[r2SCAN+rVV10] isolated slab with 8 metal-atom layers built from bulk ferroelectric Pca21 ZrO2 in the (111) orientation, polar c axis, coverage of 4 H2O per 46 Å² on each face (remark: not checked against measurements; some molecules are loosely bound and turn easily; sensitive to the arrangement of H): E_vac(P+ face) − E_vac(P− face) = -4.23 eV, ionisation energy change ΔIE from the bare film (bulk band-edge reference, two-face average) = -0.69 eV
[PBEsol on r2SCAN+rVV10 geometries] a free-standing (101) film of 6 cation layers cut from polar orthorhombic (Pca21) Hf0.5Zr0.5O2, polar axis c, Hf and Zr in alternate planes, with 1 × (OH⁻ added on the positive face and H⁺ added on the negative face) per 37 Å² cell (remark: not checked against measurements; sensitive to the arrangement of H): E_vac(P+ face) − E_vac(P− face) = 0.01 eV
[r2SCAN+rVV10] isolated slab with 10 metal-atom layers built from bulk ferroelectric Pca21 HfO2 in the (101) orientation, bulk polarization along c, pristine surfaces (remark: not checked against measurements; it may have no barrier to the lower form; only metastable): E_vac(P+ face) − E_vac(P− face) = -3.56 eV